Simulation summary

With HSE06, we obtain for Ga-site Ni (Ni$_{\mathrm{Ga}}$) in monoclinic gallium oxide (charge -1, spin 1, on the Ga site with 6 O at a mean 2.00 Å, about Cs symmetry, nucleus: O with 2 Ga at 1.80 Å and 1 Ni at 2.01 Å, 2.01 Å from the atom with the most spin) a ¹⁷O A-tensor eigenvalue of smallest magnitude of -25.3 MHz, a ¹⁷O principal hyperfine coupling constant (middle by magnitude) of -25.4 MHz, a principal component of A(¹⁷O) with the largest absolute value of -35.4 MHz and a core-polarization contribution to the ¹⁷O isotropic hyperfine coupling constant of 1.44 MHz.
Calculations on the gas-phase reaction SiF3(OiPr) → SiF2(OiPr) + F with a collision-limit estimate on ωB97M(2)//PBE0-D3(BJ) (remark: not checked against measurements) yield a log10(k∞,max/s⁻¹) at 200 °C of -57.1, a log10(k∞,max/s⁻¹) at 300 °C of -44.1 and a log10(k∞,max/s⁻¹) at 400 °C of -34.9.